DFT results

gas-phase MoOClI fragmenting into MoOI and atomic chlorine; PBE0-D3(BJ)//ωB97X-D3(BJ) (remark: not checked against measurements); BDE at 0 K: 4.42 eV
amorphous SiO₂ with 4.1 OH/nm², tetrakis(dimethylamido)hafnium adsorbed on a full inhibitor layer of trimethoxy(propyl)silane (bound by Si(nPr)(OMe)3 + H* → SiC5H13O2* + CH4O; 2.8 per nm²), less one molecule per cell,, in-plane cell area 1.45 nm², pressure of the gas 10 Pa; transition-state theory on HSE06-D3(BJ)//r2SCAN+rVV10 (remark: not checked against measurements; one patch of a glass that a learned potential made; the slab has a lower form; with estimated vibrations); lg θeq for molecular adsorption at 250 °C, with no reactions considered: -7.7
clean (111) surface of copper, C atom (bonded to 3 H and Al; one of 2 alike) of intact adsorbed AlHMe2, surface coverage 1.14 nm⁻²; r2SCAN ΔSCF on r2SCAN+rVV10 geometries (remark: not checked against measurements); core-level C 1s binding-energy shift (relative to C bonded to 3 H and Al in gaseous AlHMe2, after adding the adsorbate-free surface's work function): -1.95 eV; initial-state part of the C 1s shift (relative to C bonded to 3 H and Al in gaseous AlHMe2, after adding the adsorbate-free surface's work function): 0.36 eV; final-state (screening) part of the C 1s shift (relative to C bonded to 3 H and Al in gaseous AlHMe2, after adding the adsorbate-free surface's work function): -2.31 eV
solid AlF₃ (space group R-3c), etch reaction AlF3(s) + en(g) → AlF3(en)(g) (en = ethylenediamine); rev-vdW-DF2//r2SCAN+rVV10 (remark: only r2SCAN+rVV10 has a lab check's verdict); energy of the overall reaction per atom removed: 0.88 eV
Al(CH₂CHCH₂)I* dissociation to Al(CH₂CHCH₂)* + I* on the RhAl(110) surface exposing both Al and Rh; rev-vdW-DF2 (remark: this method puts whole depositions too far uphill); ΔE of reaction with adsorbates at infinite separation: -0.21 eV
the gas-phase dissociative ionization e⁻ + Sn(CH2Ph)Cl3 → SnCl3⁺ + CH2Ph + 2 e⁻; PBE0-D3(BJ)//ωB97X-D3(BJ) (remark: not checked against measurements); thermochemical onset at 0 K: 11.00 eV
an isolated pair of neutral Sn and I atoms, lowest electronic state found, head-on collision, by centre-of-mass energy; scalar-relativistic Hartree-Fock (remark: not checked against measurements); classical turning point at 1000 eV: 0.743 Å; classical turning point at 3000 eV: 0.533 Å
alpha-Al₂O₃, substitutional chromium impurity at the aluminum site (Cr(Al)), charge 0, spin 3/2, about C3 symmetry, nucleus: Al with 6 O at 1.85 to 1.97 Å, 2.8 Å from the atom with the most spin, mean of 3 alike; DD-PBE0 on HSE06 geometries (remark: the isotropic part lacks core polarization); isotropic ²⁷Al HFCC: 3.14 MHz; b(²⁷Al) = (A∥ − A_iso)/2: 0.91 MHz
B(PH₃)(g) dissociating to B(g) and PH₃(g); r2SCAN-D4//ωB97X-D3(BJ) (remark: not checked against measurements; a ground state's spin is unsure); BDE at 0 K: 0.75 eV
the intermediate in the aqueous cleavage of the Si-H bond of Si(GeH3)3-H (a cluster model of SiGe) by HF2⁻, 3 further explicit waters, etchant at 1 mol/L, associative path; at this point: adduct; B3LYP-D4/C-PCM; Si(central)–H(leaving) bond length: 1.490 Å; interatomic distance between Si and F in the new bond: 1.867 Å; angle between the newly bound group and the leaving group at the reaction center: 87 °
orthorhombic antipolar polymorph of Hf₀.₅Zr₀.₅O₂ with Pbca symmetry, Hf₁₆Zr₁₆O₆₄ SQS supercell, one configuration, matched to the polar phase's (001) plane at -2% biaxial strain, own lowest-energy orientation; r2SCAN+rVV10 (remark: not checked against measurements); shortest pseudocubic lattice parameter: 4.939 Å; intermediate axis length of the pseudocubic unit cell: 5.145 Å; longest cell edge in the pseudocubic setting: 5.244 Å
substitutional nitrogen impurity (N_O) in an amorphous oxide of In and Ga in the atomic ratio 1:2, at an O site originally bonded to Ga at 1.79 Å, Ga at 1.83 Å; HISS (remark: a learned potential made the glass; not checked against measurements, and a related check on crystals missed; a single hole may be bound too weakly; one site in one model); effective correlation energy U: -0.23 eV
gaseous GaOBr⁻, doublet, anion of: bromooxogallium; ωB97X-D3(BJ); gallium–oxygen distance: 1.713 Å; gallium–bromine distance: 2.484 Å; Br–Ga–O interatomic angle: 125 °
cleavage of iodine from surface-bound SiBrI₂, with SiBrI and I both staying adsorbed, on tetragonal WSi₂(112) terminated by silicon; harmonic transition-state theory on RPBE//rev-vdW-DF2; log10 of the forward rate constant in s⁻¹ at 200 °C: 11.9; log10 of the forward rate constant in s⁻¹ at 300 °C: 12.0; log10 of the forward rate constant in s⁻¹ at 400 °C: 12.0; log10 of the reverse rate coefficient in s⁻¹ per surface site at 300 °C, for unit coverages of the reacting species: 6.1
the gas-phase dissociative electron attachment e⁻ + GeH2(OH2) → GeH(OH2) + H⁻; CCSD(T)//ωB97X-D3(BJ) (remark: not checked against measurements); thermochemical onset at 0 K: 2.28 eV
SiHCl₃(ads) → SiHCl₂(ads) + Cl(ads) on TiSi(210) (Si termination, b < c < a setting); harmonic transition-state theory on optB88-vdW//rev-vdW-DF2 (remark: the same calculation in rev-vdW-DF2 missed its lab check on barriers; the barrier may be too low, as DFT didn't follow the whole path); log10 of the forward rate constant in s⁻¹ at 200 °C: 10.8; log10 of the forward rate constant in s⁻¹ at 300 °C: 11.1; log10 of the forward rate constant in s⁻¹ at 400 °C: 11.3; log10 of the reverse rate coefficient in s⁻¹ per surface site at 300 °C, for unit coverages of the reacting species: 4.3; reactive sticking coefficient at 300 °C (log10): 0.0
gas-phase reaction Rh(thd)(CO)2 + H2 → RhH(CO)2 + Hthd, thd: 2,2,6,6-tetramethyl-3,5-heptanedionato; CCSD(T)//PBE0-D3(BJ) (remark: not checked against measurements); enthalpy change of the reaction at 298 K: 159.5 kJ mol⁻¹
surface reaction cyclo[C(CH₂)CHCHCHCH](ads) → cyclo[C(CH)CHCHCHCH](ads) + H(ads) on Rh(111); RPBE//rev-vdW-DF2 (remark: not checked against measurements); ΔE of reaction with adsorbates at infinite separation: 0.59 eV
Ge, interstitial carbon (Cᵢ); HSE (remark: a lower state may be missing; this method missed its lab check); max. stable charge state q: 1 e; lower end of the stable charge-state range: -1 e
CH₂C(O)CHCCH* on ScSi(010) (Sc/Si termination, cell with c < a < b); r2SCAN+rVV10//rev-vdW-DF2 (remark: the same calculation in rev-vdW-DF2 missed its lab check); E_form (ref. CH₄(g), H₂O(g), H₂(g)): 5.15 eV
polar orthorhombic (Pca21) Hf0.5Zr0.5O2 with Sb on 12.5% of the cation sites and compensating vacancies on 3.12% of the O sites, stress-free, one quasi-random Hf14Zr14Sb4O62 cell; r2SCAN+rVV10; density ρ: 7.935 g cm⁻³; effective polar-mode frequency: 272 cm^-1
unsupported (110) nanosheet comprising 6 cationic layers of t-HfO₂ (P42/nmc), planes indexed using lattice constants 3.6, 3.6, 5.2 Å, after adsorption of 2 HCl on each face of the 26 Å² cell; one-shot HSE06 on r2SCAN+rVV10 orbitals and geometries (remark: not checked against measurements; it may have no barrier to the lower form; the bare film was held to its symmetry; only metastable); reaction energy per HCl taken up by the bare film (negative if exothermic): -1.415 eV
a-AlN, reaction Al-N + H2 → Al-H + H-N of one molecule with one Al-N bond, for the bond with the lowest-energy transition state found; r2SCAN+rVV10 (remark: barely checked against measurements; a learned potential made the glass; probably about 0.2 eV too low, to judge by coupled cluster on molecules; the search is unsure in glasses with a metal; the molecule may have easier ways to react); transition-state energy above the molecule's lowest state beside the bond: 0.32 eV
an isolated pair of neutral V and Ge atoms, lowest electronic state found, classical scattering by the repulsive part of the potential, Ge striking V at rest, by laboratory energy; scalar-relativistic r2SCAN (remark: not checked against measurements); stopping cross section due to elastic nuclear collisions at 243 eV: 431 eV Å²; stopping cross section due to elastic nuclear collisions at 728 eV: 786 eV Å²; stopping cross section due to elastic nuclear collisions at 2426 eV: 1320 eV Å²; stopping cross section due to elastic nuclear collisions at 7277 eV: 2020 eV Å²